First-principles data

Crystal; System; Method; Remark; q(E_F = E_VBM), Si [e]; q(E_F = E_C), Si [e]
V_N + 2H defect close to the Si3N4/Si(001) interface; z = 0.3 Å into amorphous Si3N4, with z = 0 at interface 1; TASK; "one site in one model; shallow levels aren't counted"; 1; -1